{"formula": "Hf2IrRhAs2", "sg": "P-4m2", "xc": "LAK", "HfRhAs–HfIrAs mixing energy (F-43m endmembers as reference) [meV/atom]": 0.389}